Computed values

[r²SCAN+rVV10] short-circuited IrO2(100)/Hf0.5Zr0.5O2(001)/IrO2(100) capacitor with a polar Pca2_1 film and O-terminated electrodes, 8 cation planes thick, ordered alloy, rutile IrO2 strained to fit the film, abrupt single-domain model, polarization counted from cubic fluorite, with 1/2 O added and 1/2 H added for each outermost cation at its top interface, polarized toward the top interface, at the interface that the polarization points toward (remark: not checked against measurements; the film reconstructed here): N_contacts/A for Zr(film)–O(electrode) = 5.0 per nm², min. contact length (film Zr to electrode O) = 2.16 Å, mean interfacial bond length between film Zr and electrode O = 2.37 Å, N_contacts/A for Hf(film)–Ir(electrode) = 6.3 per nm², min. contact length (film Hf to electrode Ir) = 2.87 Å, mean interfacial bond length between film Hf and electrode Ir = 3.32 Å